Computed values

With TASK on r2SCAN+rVV10 geometries, we obtain for R3m γ-InSe with 3.12% P_Se (P concentration 5.3×10²⁰ cm⁻³) (layered bulk, q = 0 dopants in a periodic supercell, site adjacent to 3 In on the −z side of its layer, cell fixed at the host r2SCAN+rVV10 lattice, dopant site 3m, spin-orbit coupling not included) (remark: the same calculation in HSE06 missed its lab check; another form is close in energy, and other methods may prefer it) a rigid-band blue shift of the absorption edge of the undoped host at the same hole density of 0.607 eV, an optical hole mass with EF shifted rigidly in the undoped host bands to give the same hole count of 0.579 m0 and an unscreened plasma frequency ħω_p (rigid-band model of the undoped host, same hole density) of 1.12 eV.
Calculations on the band of the antisymmetric deformation of CH3 bonded to Si (10 modes per cell) at the reacting site after the step O-H* + SiMe3(NMe2) → O-SiMe3* + HNMe2 on α-cristobalite SiO2(101) with 2.4 trimethylsilyl-capped oxygen atoms and 2.4 OH groups per nm² (lateral cell size 1.6 nm²) with GGA-PBEsol (remark: such values missed their lab check in r2SCAN+rVV10; one of several forms of this termination; the product may have lower forms) yield an intensity-weighted mean harmonic frequency of 1380 1/cm.
With r2SCAN on HSE06 geometries, we obtain for Cr on the Ti site (Cr_Ti) in anatase TiO2 in I4_1/amd (charge +2, spin 1, about Cs symmetry, nucleus: Cr with 6 O at 1.62 to 2.06 Å, part of the defect and with the most spin) (remark: not checked against measurements; a lower, rearranged state exists; the ground state is unsure) a CQ(⁵³Cr) of -14.4 MHz.
With RPBE//r2SCAN+rVV10, we obtain for the reaction H2O(g) → O(surface) + H2(g) on initially bare NiSi(010) surface (Pnma, shortest axis b) at an adsorbed O coverage of 0.9 nm⁻² (lateral cell area of 1.13 nm²) (remark: not checked against measurements; a rebuilt layer, which a real surface needn't reach; the starting surface has a lower form) a ΔEr averaged over coverage from 0 to this value of -0.63 eV.
Calculations on an O atom (bonded to 3 In; 2.57 Å from the defect) at an O vacancy holding two H (charge 0; as two H on metals; the missing O was bonded to 4 In; nearest metals In at 2.0 Å, In at 2.2 Å, In at 2.3 Å, In at 2.4 Å and In at 3.3 Å) in amorphous In2O3 (a-In2O3) with HSE06 on r2SCAN geometries (remark: such values missed their lab check; a learned potential made the glass) yield a ¹⁷O NMR quadrupolar coupling parameter C_Q of 6.16 MHz.
With r2SCAN+rVV10, we obtain for the reaction W-O + H2 → W-H + H-O of one molecule with one W-O bond in non-crystalline WO3 (at one 1.7 Å bond picked for a low product, with the attacked W bonded to 4 O, and the leaving O to 1 W) (remark: barely checked against measurements; a learned potential made the glass; its cells are open ones, with large voids; probably about 0.2 eV too low, to judge by coupled cluster on molecules; the search is unsure in glasses with a metal; reducing the cations instead may be far more favourable; the attacked bond doesn't fully break) a saddle-point energy (isolated molecule + pristine glass taken as zero) of 1.32 eV and an activation barrier ΔE‡ referenced to the molecule's most stable precursor state at the bond of 1.42 eV.
With r²SCAN, we obtain for an O atom (bonded to 2 In and 2 Ga; to 2 In and 1 Ga without the defect; 3.27 Å from the defect) at interstitial H (charge -1; as H on metal; nearest metals Ga at 1.7 Å, In at 1.9 Å, Ga at 3.0 Å, Ga at 3.3 Å and In at 3.3 Å) in amorphous In-Ga oxide (In:Ga = 1:2) (remark: such values missed their lab check; a learned potential made the glass; usually not the lowest form at this charge) a ¹⁷O NMR quadrupolar coupling parameter C_Q of 3.05 MHz and an asymmetry parameter η of the electric field gradient tensor of 0.64.
Calculations on restructured clean m-ZrO2(001) after substituting 2 F for each of 11.2 O atoms per nm² (lateral cell area of 1.07 nm²) with RPBE//r2SCAN+rVV10 (remark: a rebuilt layer, which a real surface needn't reach) yield a surface-modification-induced change in vacuum level relative to the electrostatic potential at the slab center of -0.17 eV.
Calculations on Mg on Si's site next to P on C's site in 4H-SiC in P63mc (4H polytype, charge -1, C3v symmetry, local vibrational mode: the 3rd highest of 5, mostly of atoms other than the defect's Mg, 2-fold degenerate, in a phonon gap) with r²SCAN yield a modal KE fraction (nearby Si, lower value of 2) of 0.03.
With optB88-vdW//rev-vdW-DF2, we obtain for Al(N(CH3)2) adsorbed on Al-terminated D023-ZrAl3(110) (remark: the same calculation in rev-vdW-DF2 missed its lab check) an E_f (vs. Al(s), CH4(g), NH3(g), H2(g)) of 0.75 eV.
Calculations on Cl interstitial in 2:3:1 (In:Ga:Zn) amorphous In-Ga-Zn oxide (site-averaged value) with HSE06 + transition-state theory with r2SCAN prefactors (remark: a learned potential made the glass; not checked against measurements; a lower hop is often missed; one hop doesn't show how mobile it is) yield a log₁₀ of the minimum-barrier Cl site-to-site hop rate (per s), charge -1, at 100 °C of -2.4, a log₁₀ of the minimum-barrier Cl site-to-site hop rate (per s), charge -1, at 250 °C of 2.0 and a log₁₀ of the minimum-barrier Cl site-to-site hop rate (per s), charge -1, at 400 °C of 4.4.
Calculations on an O atom (bonded to 1 In and 2 Ga; 3.90 Å from the defect) at interstitial H (charge +1; as a hydroxyl; nearest metals In at 2.6 Å, In at 2.7 Å, In at 2.7 Å, Ga at 2.8 Å and In at 3.0 Å) in amorphous indium gallium zinc oxide with an atomic ratio of In:Ga:Zn = 3:2:1 with r²SCAN (remark: such values missed their lab check; a learned potential made the glass) yield a ¹⁷O NMR quadrupolar coupling parameter C_Q of 5.53 MHz and an asymmetry parameter η of the electric field gradient tensor of 0.56.
With r²SCAN, we obtain for amorphous Ni50Zr50 with one added Pd atom (seeded in the largest open-volume sites and relaxed, site-averaged) (remark: not checked against measurements; a learned potential made the glass) a heat of solution relative to bulk Pd of -0.80 eV and an E_sol at the TS of the minimum-barrier hop (vs. bulk Pd) of 0.20 eV.
With HSE, we obtain for Cr on Zn's site in MgZnSe2 in P-4m2 (an ordered alloy, with the pure elements as reservoirs) (remark: a hybrid suits this metal reservoir poorly; not checked against measurements) a formation energy with the Fermi level at midgap of 0.71 eV, a lowest-formation-energy charge state at midgap of 0.00 e, an energy of formation for net charge +1 with the electron chemical potential at the VBM of -0.04 eV, an energy of formation for net charge 0 with the electron chemical potential at the VBM of 0.71 eV and an energy of formation for net charge -1 with the electron chemical potential at the VBM of 3.19 eV.
With r2SCAN+rVV10, we obtain for a free-standing (001) film of 6 cation layers cut from β (C2/m) Ga2O3 (indexed on a 12.2 × 3.0 × 5.8 Å cell, at -2% biaxial strain, bare) (remark: not checked against measurements) a surface energy σ (mean of both faces, relative to the equally strained crystal) of 1.9 J m⁻² and an energy relative to the bulk β (C2/m) phase without strain of 369.8 meV per cation.
With r2SCAN+rVV10, we obtain for polar orthorhombic (Pca21) Hf0.5Zr0.5O2 with Gd on 12.5% of the cation sites and compensating vacancies on 3.12% of the O sites ((111) film at 0% biaxial strain, one quasi-random Hf14Zr14Gd4O62 cell, lowest unconstrained path found for polarization reversal in 32 formula units) (remark: 4f levels left out) a volume per cation at the transition state of 34.41 Å^3 and a calculated band gap (at the transition state) of 3.8 eV.
Calculations on the gas-phase reaction MoH2Cp2 + Si(OH)(CH3)(OSiH3)2 → MoH(OSi(CH3)(OSiH3)2)Cp2 + H2 (second reactant: a molecular model of a silanol beside a methyl; surface modeled: a low-k organosilicate) with transition-state theory with Eckart tunneling on ωB97M-V//ωB97X-D3(BJ) (remark: not checked against measurements) yield a common logarithm of the limiting high-pressure reaction probability per collision at 100 °C of -29.8, a common logarithm of the limiting high-pressure reaction probability per collision at 200 °C of -25.0, a common logarithm of the limiting high-pressure reaction probability per collision at 300 °C of -21.8 and a common logarithm of the limiting high-pressure reaction probability per collision at 400 °C of -19.6.
Calculations on an ordered monolayer of the thiol C6HF5S (R-SH → RS* + ½ H2, R = pentafluorophenyl) on clean Ru(0001) single-crystal surface (coverage 3.97 molecules nm⁻², 2 per surface cell) with optB88-vdW on rev-vdW-DF2 geometries (remark: this kind of calculation missed its lab check; such changes were mostly too negative; noisy by about 0.05 eV) yield a work function change upon coating of -0.07 eV.
With r2SCAN+rVV10, we obtain for the etch step (*N)2(*NH)Si(OH) + H2O(g) → (*N)2Si(OH)2···*NH2 (H2O adding across the Si-N back bond (to *NH)) on NH2/NH-terminated a-Si3N4 (4.3 NH2 nm⁻², 4.3 NH nm⁻²) (Si bound before reaction to one O (1.64 Å) and three N (1.71, 1.79 and 1.86 Å), 1.16 nm² in-plane cell) (remark: not checked against measurements; its edge-sharing tetrahedra may be unusually reactive; one patch of a glass that a learned potential made; one site of one small amorphous model; other bonds change too; the surface is metastable, as it has a lower form) an energy of reaction (infinitely separated reactants to product) of -1.20 eV.
Calculations on Nb cluster with 6 atoms on Pt(111) (energetically preferred 3D or upright adsorption geometry) with r2SCAN+rVV10 (remark: the program warned about an electronic state) yield a r_min(Nb-Nb) within the cluster of 2.49 Å, a d_min(Pt_surf) of 2.47 Å, a net Bader charge of the cluster of 4.11 e, a cluster-projected net spin moment, Hirshfeld scheme of 1.1 Bohr magnetons and a binding energy of the cluster to the surface, relative to the free cluster in the same frozen geometry (positive if bound) of 22.08 eV.
With LAK on r2SCAN geometries, we obtain for an O atom (bonded to 2 Ga and 2 Zn; 3.09 Å from the defect) at an O vacancy (charge +2; the missing O was bonded to 2 Ga and 1 Zn; nearest metals Ga at 1.9 Å, Zn at 2.0 Å, Ga at 2.7 Å, Ga at 3.3 Å and Zn at 3.4 Å) in a-Ga-Zn-O (cation ratio Ga:Zn = 1:1) (remark: such values missed their lab check; a learned potential made the glass) a ¹⁷O NMR quadrupolar coupling parameter C_Q of -2.13 MHz.
With r2SCAN on HSE06 geometries, we obtain for Cd on the Al site (Cd_Al) in AlN (aluminum nitride) (charge 0, spin 1/2, about C3v symmetry, nucleus: Al with 4 N at 1.87 to 1.90 Å, 1.9 Å from the atom with the most spin, mean of 3 alike) a ²⁷Al quadrupolar coupling constant of 4.58 MHz and a N↑ − N↓ in the atom's Voronoi cell of -0.003 electrons.
Calculations on an In atom (bonded to 6 O; 3.64 Å from the defect) at an O vacancy holding one H (charge -1; as H on metal; the missing O was bonded to 3 In and 1 Zn; nearest metals In at 2.0 Å, In at 2.0 Å, Zn at 2.3 Å, In at 2.7 Å and Zn at 3.2 Å) in amorphous indium gallium zinc oxide with an atomic ratio of In:Ga:Zn = 4:2:3 with HSE06 on r2SCAN geometries (remark: such values missed their lab check, which had only other elements; a learned potential made the glass; it may ionize in a larger cell; metals trap two of the electrons, and in HSE06 such forms are almost never as stable as charge +1) yield a nuclear quadrupole interaction constant C_Q(¹¹⁵In) of 222 MHz.
Calculations on a free-standing (110) film of 6 cation layers cut from rutile (P42/mnm) SnO2 (2×1 cell, bare, doped with 2 Al for Sn and 1 O vacancy per 43 Å² cell, dopants in the outermost cation layer) with r2SCAN+rVV10 (remark: not checked against measurements) yield a ⟨ECoN⟩ of Al of 3.8, an avg. bond length (Al) of 1.835 Å, a mean net atomic charge of Al from Bader analysis of 2.48 e, a closest Al···Al contact distance of 2.72 Å, a minimum distance between Al and the oxygen vacancy of 2.40 Å and a mean bond-vector change far from the dopant atoms of 0.01 Å.